Mg-doped CuScO2 (10^19.97 cm⁻³) grown at 1100 °C with an anion share of 0.8 and a Cu share of 1
functional: HSE06 defect energies in mass-action equilibrium
log₁₀ of the free-hole density nh in cm⁻³: 19.15
log₁₀ of the concentration of compensating charges in cm⁻³: 17.93
common logarithm of the solubility per cubic centimeter: 20.21
solute supersaturation Δμ: -0.113 eV

WS2 doped to 10^15.3 cm⁻³ with arsenic, grown at 675 °C in 10^−0.5 bar of hydrogen with the anion chemical potential a fraction 0.6 of the way from the anion-poor to the anion-rich limit, and subsequently annealed at 650 °C
functional: VASP (PBEsol with hybrid band edges)
remark: hydrogen from H2 or its compound with the anion, whichever gives it the lower chemical potential
log₁₀ of the free-hole density nh in cm⁻³: 15.12
acceptor level measured from the valence-band edge: 0.195 eV
common logarithm of the solubility per cubic centimeter: 16.22
solute supersaturation Δμ: -0.197 eV

GaAs, doped with 10^18.3 cm⁻³ Mg, grown at 720 °C with anion share 0.9 and 10^−1 bar of hydrogen, annealed at 550 °C
functional: our DFT code (r2SCAN)
log₁₀ of the free-hole density nh in cm⁻³: 18.30
acceptor level measured from the valence-band edge: 0.0208 eV
log₁₀ of the concentration of compensating charges in cm⁻³: 14.89
solute supersaturation Δμ: -0.480 eV

GaP, doped with 10^18 cm⁻³ Be, grown at 600 °C with anion share 0.7
functional: HSE (33% exact exchange) defect energies in mass action
log₁₀ of the free-hole density nh in cm⁻³: 17.91
common logarithm of the solubility per cubic centimeter: 17.48
solute supersaturation Δμ: 0.178 eV

GaSe containing 10^20 Zn atoms/cm³, grown at 600 °C and anion richness 0.8 (0 = anion-poor, 1 = anion-rich)
functional: VASP (PBEsol with hybrid band edges)
log₁₀ of the free-hole density nh in cm⁻³: 15.58
acceptor level measured from the valence-band edge: 0.239 eV
log₁₀ of the concentration of compensating charges in cm⁻³: 19.5
solute supersaturation Δμ: 0.585 eV

BAs, doped with 10^18.5 cm⁻³ Be, grown at 900 °C with anion share 0.25 and 10^−3 bar of hydrogen, annealed at 575 °C
functional: our DFT code (r2SCAN)
log₁₀ of the free-hole density nh in cm⁻³: 18.40
solute supersaturation Δμ: -0.464 eV

SnO doped to 10^20.1 cm⁻³ with sodium, grown at 400 °C in 10^−2.5 bar of hydrogen with the anion chemical potential a fraction 1 of the way from the anion-poor to the anion-rich limit, and subsequently annealed at 275 °C
functional: VASP (PBEsol)
remark: hydrogen from H2 or its compound with the anion, whichever gives it the lower chemical potential
log₁₀ of the free-hole density nh in cm⁻³: 20.12
log₁₀ of the concentration of compensating charges in cm⁻³: 14.11
solute supersaturation Δμ: 0.304 eV

ZnTe containing 10^19.8 P atoms/cm³, grown at 1000 °C and anion richness 0.1 (0 = anion-poor, 1 = anion-rich)
functional: VASP (PBEsol with hybrid band edges)
log₁₀ of the free-hole density nh in cm⁻³: 19.65
acceptor level measured from the valence-band edge: 0.0447 eV
log₁₀ of the concentration of compensating charges in cm⁻³: 19.24
solute supersaturation Δμ: 0.136 eV

GaAs, doped with 10^18.1 cm⁻³ Zn, grown at 675 °C with anion share 0.5
functional: our DFT code (r2SCAN)
log₁₀ of the free-hole density nh in cm⁻³: 18.04
solute supersaturation Δμ: -0.956 eV

ZnSe grown in a hydrogen ambient (10^0 bar, 1000 °C, anion share 0.45) with N at a doping level of 10^15.87 cm⁻³
functional: VASP (PBEsol with hybrid band edges)
log₁₀ of the free-hole density nh in cm⁻³: 15.73
common logarithm of the solubility per cubic centimeter: 17.08
solute supersaturation Δμ: -0.369 eV

MoTe2 containing 10^19.5 Nb atoms/cm³, grown at 800 °C and anion richness 0.8 (0 = anion-poor, 1 = anion-rich)
functional: HSE06 defect energies with mass action
log₁₀ of the free-hole density nh in cm⁻³: 18.93
solute supersaturation Δμ: -0.581 eV

P- and Be-doped ZnTe (N_P = 10^20.3 cm⁻³, N_Be = 10^20.5 cm⁻³, T_growth = 1000 °C, anion share = 0.4)
functional: VASP (PBEsol with hybrid band edges)
log₁₀ of the free-hole density nh in cm⁻³: 20.18
log₁₀ of the concentration of compensating charges in cm⁻³: 19.6
solute supersaturation Δμ: 0.534 eV

CdTe containing 10^20.7 P atoms/cm³, grown at 1000 °C and anion richness 1 (0 = anion-poor, 1 = anion-rich)
functional: VASP (PBEsol)
log₁₀ of the free-hole density nh in cm⁻³: 20.39
acceptor level measured from the valence-band edge: 0.0498 eV
log₁₀ of the concentration of compensating charges in cm⁻³: 20.04
solute supersaturation Δμ: 0.921 eV

SnSe containing 10^20.2 Na atoms/cm³, grown at 700 °C and anion richness 0.8 (0 = anion-poor, 1 = anion-rich)
functional: VASP (PBEsol)
log₁₀ of the free-hole density nh in cm⁻³: 20.41
log₁₀ of the concentration of compensating charges in cm⁻³: 15.48
solute supersaturation Δμ: -0.289 eV

CuInSe2, doped with 10^18 cm⁻³ Zn, grown at 950 °C with anion share 0.8 and copper share 0.5
functional: VASP (PBEsol)
log₁₀ of the free-hole density nh in cm⁻³: 20.85
acceptor level measured from the valence-band edge: 0.0386 eV
solute supersaturation Δμ: -0.917 eV

Cu2O, doped with 10^18 cm⁻³ N, grown at 700 °C with anion share 1 and 10^0 bar of hydrogen
functional: our DFT code (r2SCAN)
remark: hydrogen from H2 or its compound with the anion, whichever gives it the lower chemical potential
log₁₀ of the free-hole density nh in cm⁻³: 19.39
log₁₀ of the concentration of compensating charges in cm⁻³: 14.71
solute supersaturation Δμ: 0.403 eV

AlSb with 7% AlAs, doped with 10^19 cm⁻³ Zn, grown at 900 °C with anion share 0.7
functional: VASP (PBEsol with hybrid band edges)
log₁₀ of the free-hole density nh in cm⁻³: 18.99
acceptor level measured from the valence-band edge: 0.0378 eV
solute supersaturation Δμ: -0.483 eV

4H-SiC, doped with 10^20.3 cm⁻³ Al, grown at 1800 °C with anion share 1
functional: VASP (PBEsol with hybrid band edges)
log₁₀ of the free-hole density nh in cm⁻³: 17.76
acceptor level measured from the valence-band edge: 0.354 eV
solute supersaturation Δμ: 0.323 eV

SnS, doped with 10^18.75 cm⁻³ Tl, grown at 300 °C with anion share 1
functional: our DFT code (r2SCAN)
log₁₀ of the free-hole density nh in cm⁻³: 19.47
common logarithm of the solubility per cubic centimeter: 19.92
solute supersaturation Δμ: -0.208 eV

4H-SiC with aluminum and tin doping concentrations of 10^20 and 10^17.2 cm^-3, respectively, grown at 1950 °C, an anion share of 0.5 and a hydrogen pressure of 10^−1 bar
functional: our DFT code (r2SCAN)
remark: hydrogen from H2 or its compound with the anion, whichever gives it the lower chemical potential
log₁₀ of the free-hole density nh in cm⁻³: 19.40
acceptor level measured from the valence-band edge: 0.160 eV
log₁₀ of the concentration of compensating charges in cm⁻³: 15.71
solute supersaturation Δμ: 0.340 eV

SnO doped to 10^20.1 cm⁻³ with thallium, grown at 400 °C in 10^−2.5 bar of hydrogen with the anion chemical potential a fraction 1 of the way from the anion-poor to the anion-rich limit, and subsequently annealed at 275 °C
functional: VASP (PBEsol)
remark: hydrogen from H2 or its compound with the anion, whichever gives it the lower chemical potential
log₁₀ of the free-hole density nh in cm⁻³: 20.12
log₁₀ of the concentration of compensating charges in cm⁻³: 14.24
solute supersaturation Δμ: 0.181 eV

GaAs with 5% GaP, doped with 10^16.87 cm⁻³ Be, grown at 720 °C with anion share 0.4
functional: HSE (33% exact exchange) defect energies in mass action
log₁₀ of the free-hole density nh in cm⁻³: 16.85

GaAs containing 10^18.45 Be atoms/cm³, grown at 830 °C and anion richness 0.33 (0 = anion-poor, 1 = anion-rich)
functional: our DFT code (r2SCAN)
log₁₀ of the free-hole density nh in cm⁻³: 18.45
solute supersaturation Δμ: -0.883 eV

BAs containing 10^19.6 Be atoms/cm³, grown at 900 °C and anion richness 0.35 (0 = anion-poor, 1 = anion-rich)
functional: VASP (PBEsol with hybrid band edges)
log₁₀ of the free-hole density nh in cm⁻³: 19.60
common logarithm of the solubility per cubic centimeter: 19.22
solute supersaturation Δμ: 0.182 eV

MoS2 containing 10^20.67 Nb atoms/cm³, grown at 1100 °C and anion richness 0.85 (0 = anion-poor, 1 = anion-rich)
functional: HSE06 defect energies with mass action
log₁₀ of the free-hole density nh in cm⁻³: 20.67
solute supersaturation Δμ: -0.00282 eV

ZnTe, doped with 10^20.7 cm⁻³ Cu, grown at 1000 °C with anion share 0.9
functional: VASP (PBEsol)
log₁₀ of the free-hole density nh in cm⁻³: 20.63
log₁₀ of the concentration of compensating charges in cm⁻³: 18.62
common logarithm of the solubility per cubic centimeter: 20.65
solute supersaturation Δμ: 0.0214 eV

solid solution of 10 mol% GaP in GaAs, Mg-doped at a level of 10^16.2 cm⁻³, after growth at 800 °C with anion share 0.5
functional: VASP (PBEsol with hybrid band edges)
log₁₀ of the free-hole density nh in cm⁻³: 16.19
log₁₀ of the concentration of compensating charges in cm⁻³: 13.71
common logarithm of the solubility per cubic centimeter: 18.55
solute supersaturation Δμ: -0.855 eV

CuI, doped with 10^18 cm⁻³ Zn, grown at 150 °C with anion share 1
functional: VASP (PBEsol with hybrid band edges)
log₁₀ of the free-hole density nh in cm⁻³: 18.84
acceptor level measured from the valence-band edge: 0.150 eV
log₁₀ of the concentration of compensating charges in cm⁻³: 15.4

germanium (dopant: gallium, concentration: 10^18.9 atoms/cm³, growth temperature: 900 °C)
functional: our DFT code (r2SCAN)
log₁₀ of the free-hole density nh in cm⁻³: 18.91
acceptor level measured from the valence-band edge: 0.00847 eV
solute supersaturation Δμ: -1.06 eV

4H-SiC grown at T = 1400 °C with anion share 1 and doped with Ga to 10^17.4 cm^-3
functional: VASP (PBEsol with hybrid band edges)
log₁₀ of the free-hole density nh in cm⁻³: 14.67
log₁₀ of the concentration of compensating charges in cm⁻³: 12.19
solute supersaturation Δμ: -0.253 eV

SnSe:Na,Pb ([Na] = 10^18.52 cm⁻³, [Pb] = 10^18.4 cm⁻³) grown at 300 °C with anion share 1
functional: our DFT code (r2SCAN)
log₁₀ of the free-hole density nh in cm⁻³: 19.38
acceptor level measured from the valence-band edge: 0.00104 eV
common logarithm of the solubility per cubic centimeter: 19.93
solute supersaturation Δμ: -0.249 eV

solid solution of 10 mol% WSe2 in MoSe2, Ta-doped at a level of 10^20.65 cm⁻³, after growth at 1100 °C with anion share 0.5
functional: VASP (PBEsol with hybrid band edges)
log₁₀ of the free-hole density nh in cm⁻³: 20.65
acceptor level measured from the valence-band edge: 0.162 eV
common logarithm of the solubility per cubic centimeter: 20.78
solute supersaturation Δμ: -0.0842 eV